Simulation summary

Within PBEsol+DMFT, Co₂Zn₂SnGe in Amm2 is found to have a largest persistent d-electron local moment in the paramagnet of 0.155 Bohr magnetons, a largest instantaneous d-shell magnetic moment of 1.339 Bohr magnetons and a quasiparticle mass enhancement factor m*/mb of 1.295.

Within PBEsol+DMFT, TiCu₂Al in P6₃/mmc (under biaxial strain of +0.75% in the (0001) plane) is found to have a largest persistent d-electron local moment in the paramagnet of 0.142 Bohr magnetons, a largest instantaneous d-shell magnetic moment of 1.670 Bohr magnetons and a quasiparticle mass enhancement factor m*/mb of 1.156.